Computed values

* Nb₂Zn₃Al₃ (#47): r2SCAN 4d-projected local density of states at the Fermi level per eV per niobium atom 0.69, 3d-projected local density of states at the Fermi level per eV per zinc atom 0.013, 3p-projected local density of states at the Fermi level per eV per aluminum atom 0.16
* NaTlSe (#62): r2SCAN+rVV10 E_form -0.83 eV atom⁻¹
* Ni₉GaSi₂ (#123): r2SCAN interband ε_2 at 0.5 eV 25, interband ε_2 at 0.75 eV 57, interband ε_2 at 1 eV 81, interband ε_2 at 1.25 eV 73, interband ε_2 at 1.5 eV 52, interband ε_2 at 2 eV 27
* ThRu₃C (#221): r2SCAN electron occupation of the 6d subshell per thorium atom 2.6, DOS-weighted average of E − E_F over occupied Th 6d states -3.12 eV, electron occupation of the 5f subshell per thorium atom 0.7, DOS-weighted average of E − E_F over occupied Th 5f states -2.10 eV, electron occupation of the 4d subshell per ruthenium atom 7.0, DOS-weighted average of E − E_F over occupied Ru 4d states -2.64 eV
* Sc6FeAg2 (Amm2): r2SCAN V/N 21.2 Å³ per atom
* CsAcTe₄ (#125): r2SCAN+rVV10 VBM-referenced center of mass of the occupied Te 5s partial DOS -10.95 eV, electron occupation of the 5p subshell per tellurium atom 4.4, VBM-referenced center of mass of the occupied Te 5p partial DOS -2.44 eV
* hexaboron monoxide (B₆O) (#166): r2SCAN bulk-to-shear modulus ratio 1.08, longitudinal speed of sound 14.2 km/s, v_t 9.15 km/s, average speed of sound 10.0 km/s, Debye temperature 1541 K, lower limit of lattice thermal conductivity 4.8 W m-1 K-1
* Ir4Zn3Ga (I4/mmm): r2SCAN lightness (L*) 69, color coordinate a* -3, CIELAB b* -6, chroma C* 7